* Y in place of Hf paired with a vacancy of O at the 180° domain wall on (100) in polar orthorhombic (Pca21) Hf0.5Zr0.5O2, with the tetragonal pattern reversed and the polar layers in register, cations ordered in planes that alternate along c, charge +1, defect at (0, 0, 0) and (0.25, -0.25, 0.25) of the non-polar parent's cell, 3-fold O site, one defect per 51 Å² of wall: r²SCAN+rVV10 (remark: not checked against measurements; uncorrected for its images' field, which can attract the wall) energy difference between the two domains (absolute value) 0.008 eV
* La_Hf–V_O pair at the 180° (100) DW in polar o-phase HfO2 (Pca2_1), with the tetragonal pattern kept and the polar layers in register, charge +1, defect at (0, 0, 0) and (0.25, -0.25, -0.25) of the non-polar parent's cell, 3-fold O site, one defect per 51 Å² of wall: LDA on r²SCAN+rVV10 geometries (remark: not checked against measurements; uncorrected for its images' field, which can attract the wall) energy difference between the two domains (absolute value) 0.866 eV